Calculated properties

PBEsol on rescaled r2SCAN geometries run on Cu (Fm-3m), C-C pair (interstitial C), 108-site supercell (remark: not checked against measurements; may not be converged with the k-mesh; only an order of magnitude, with no vibrational entropy) finished: log10 of the equilibrium association constant K = [XY]/([X][Y]) in dilute solution at 100 °C (pair and free-solute concentrations per host atom) = 2.2, log10 of the equilibrium association constant K = [XY]/([X][Y]) in dilute solution at 400 °C (pair and free-solute concentrations per host atom) = 1.6
PBEsol on rescaled r2SCAN geometries run on cubic Al (Fm-3m), substitutional Mn-Mn pair on Al sites, 108-atom host supercell (remark: not checked against measurements; takes r2SCAN's k-mesh correction, which is too large for this functional; may not be converged with the k-mesh; only an order of magnitude, with no vibrational entropy) finished: log10 of the equilibrium association constant K = [XY]/([X][Y]) in dilute solution at 100 °C (pair and free-solute concentrations per host atom) = 2.2, log10 of the equilibrium association constant K = [XY]/([X][Y]) in dilute solution at 400 °C (pair and free-solute concentrations per host atom) = 1.7